Formula; Space group; Theory; Result
CaPt4Zn4; P42/nmc; r²SCAN; "Vzz at the Pt nucleus -16.4 ×10²¹ V/m²; ηQ(Pt) 0.07"
Y5Cu; P4/mmm; r²SCAN; "Vzz at the Cu nucleus 0.42 ×10²¹ V/m²; ηQ(Cu) 0.21; absolute value of the nuclear quadrupole coupling constant of copper 2.24 MHz; highest NQR transition frequency for Cu 1.13 MHz"
Os₂CoF₁₂; P1̄; r2SCAN+U+rVV10; "Vzz at the Os nucleus -0.39 ×10²¹ V/m²; ηQ(Os) 0.47"
Au₂Pd₃B; Immm; r²SCAN; "Vzz at the Au nucleus -1.51 ×10²¹ V/m²; ηQ(Au) 0.26; absolute value of the nuclear quadrupole coupling constant of gold 19.9 MHz; highest NQR transition frequency for Au 10.1 MHz"
Ir₂CeB₂; Fddd; r²SCAN; "Vzz at the Ir nucleus 21.8 ×10²¹ V/m²; ηQ(Ir) 0.52; absolute value of the nuclear quadrupole coupling constant of iridium 430 MHz; highest NQR transition frequency for Ir 224 MHz"
Sn₇Pt₂La₃; Cmmm; r²SCAN; "Vzz at the Pt nucleus -1.57 ×10²¹ V/m²; ηQ(Pt) 0.14"
Pd6AuSb2; C2/m; r²SCAN; "Vzz at the Au nucleus 9.92 ×10²¹ V/m²; ηQ(Au) 0.88; absolute value of the nuclear quadrupole coupling constant of gold 131 MHz; highest NQR transition frequency for Au 73.6 MHz"
Ir3AuBi8; R-3; r2SCAN+rVV10; "Vzz at the Ir nucleus -5.95 ×10²¹ V/m²; ηQ(Ir) 0.99; absolute value of the nuclear quadrupole coupling constant of iridium 117 MHz; highest NQR transition frequency for Ir 67.5 MHz; Vzz at the Au nucleus 15.2 ×10²¹ V/m²; ηQ(Au) 0.00"
C₆H₁₂Cl₄Hg₂N₄; Fddd; r2SCAN+rVV10; "Vzz at the Hg nucleus -40.9 ×10²¹ V/m²; ηQ(Hg) 0.03; absolute value of the nuclear quadrupole coupling constant of mercury 382 MHz; highest NQR transition frequency for Hg 191 MHz"
SrIrGe; P-6m2; r²SCAN; "Vzz at the Ir nucleus 13.5 ×10²¹ V/m²; ηQ(Ir) 0.00"
TiNbO4; I-4m2; r2SCAN+U; "Vzz at the Ti nucleus 7.93 ×10²¹ V/m²; ηQ(Ti) 0.00; absolute value of the nuclear quadrupole coupling constant of titanium 47.4 MHz; highest NQR transition frequency for Ti 10.2 MHz; Vzz at the Nb nucleus -4.21 ×10²¹ V/m²; ηQ(Nb) 0.00"
NiIr2Zn4; I4/mmm; r²SCAN; "Vzz at the Ir nucleus -13.0 ×10²¹ V/m²; ηQ(Ir) 0.80"